crystal, space group, case, theory, remark, initial-state contribution to the P 2p core-level shift relative to the perfect crystal [eV]
zinc-blende InP, F-43m, "interstitial P, charge +3, atom: P with 4 P at 2.36 to 2.38 Å, part of the defect", r2SCAN ΔSCF, "such values missed their lab check, which had only other elements; one k-point can split like atoms by about 0.3 eV", 3.20